Compound & Space group & Case & Functional & Remark & Highest zone-center phonon frequency [cm-1] \\
\hline
RbKSe & F-43m & - & DFT-PBEsol & without LO-TO splitting & 110 \\
TiNbIn2 & #123 & - & DFT-PBEsol & without LO-TO splitting & 275 \\
PbSnSSe & #160 & +0.8% uniaxial strain along [1-100] & DFT-PBEsol & doubtful: the cells may differ in a second way, such as a distortion that only some of them made, so their differences needn't come from the stated change; without LO-TO splitting & 224 \\
Ca2Mg2SiGe & #26 & on the lattice of Sr2Mg2SiGe & DFT-r2SCAN & without LO-TO splitting & 254 \\
Au2ZnSiS4 & #31 & -2.4% biaxial strain in the (001) plane & DFT-HSE06 & without LO-TO splitting & 529 \\
Ti2PtPdGa2 & #187 & at 8 GPa & DFT-PBEsol & without LO-TO splitting & 318 \\
B3N2P & #156 & - & DFT-PBEsol & without LO-TO splitting & 1050 \\
BaTa2As2O11 & R-3m & -2.4% biaxial strain in the (11-20) plane & DFT-PBEsol & without LO-TO splitting & 1065 \\
C11b Ti2Pd & - & - & EAM (force field) & without LO-TO splitting & 252 \\
LuInF4 & C2/c & - & DFT-r2SCAN & without LO-TO splitting & 550 \\
CaY2SnO6 & R3 & +4.5% biaxial strain in the (10-10) plane, other dimensions held & DFT-r2SCAN & without LO-TO splitting & 543 \\
xenon & #194 & at 1.5 GPa & HSE06+D3 & without LO-TO splitting & 63 \\